Computed values

Calculations on In2Sn2IBr5 in Cm, monoclinic with PBEsol (remark: doubtful) yield an average electronic part of the relative permittivity of 6.835 and a directionally averaged long-wavelength refractive index of 2.614.
Calculations on AlInO2 in I4mm (+2% uniaxial strain along [110], other dimensions held) with LDA yield an average electronic part of the relative permittivity of 4.846 and a directionally averaged long-wavelength refractive index of 2.201.
With AK13, we obtain for MgHgS2 in R-3m, rhombohedral an average electronic part of the relative permittivity of 4.559 and a directionally averaged long-wavelength refractive index of 2.135.
Calculations on K2Li2ZrSe4 in C222, orthorhombic with r²SCAN+D3(BJ)-ATM yield an average electronic part of the relative permittivity of 3.838 and a directionally averaged long-wavelength refractive index of 1.959.
Calculations on MgCdS2 in Cm with PBEsol yield an average electronic part of the relative permittivity of 5.054 and a directionally averaged long-wavelength refractive index of 2.248.
Calculations on RbTlS in P3m1, trigonal with r2SCAN yield an average electronic part of the relative permittivity of 5.050 and a directionally averaged long-wavelength refractive index of 2.247.
With PBEsol, we obtain for InAl4P4Sb in R3m (remark: doubtful) an average electronic part of the relative permittivity of 9.603, an average lattice thermal conductivity at 300 K of 26.88 W m⁻¹ K⁻¹, a phonon thermal conductivity perpendicular to the c-axis at 300 K of 33.24 W m⁻¹ K⁻¹, a κl,avg (300 K, no isotope scattering) of 27.10 W m⁻¹ K⁻¹ and a directionally averaged long-wavelength refractive index of 3.099.
Calculations on PtHgS2 in P3m1 with PBEsol (remark: doubtful) yield an average electronic part of the relative permittivity of 15.34 and a directionally averaged long-wavelength refractive index of 3.917.
Calculations on Ba2SrW2O9 in R-3m, rhombohedral with PBEsol yield an average electronic part of the relative permittivity of 4.937, a directionally averaged long-wavelength refractive index of 2.222 and a refractive index difference ne − no of -0.139.
With PBEsol, we obtain for BaSrBiTaO6 in R3, rhombohedral an average electronic part of the relative permittivity of 5.525, a directionally averaged long-wavelength refractive index of 2.350 and a refractive index difference ne − no of -0.050.
With PBEsol, we obtain for LaCu5F8 in I-4m2, tetragonal (remark: doubtful) an average electronic part of the relative permittivity of 3.760 and a directionally averaged long-wavelength refractive index of 1.939.
With PBEsol, we obtain for GaAl3As3Sb in Cm, monoclinic (remark: doubtful) an average electronic part of the relative permittivity of 11.18 and a directionally averaged long-wavelength refractive index of 3.344.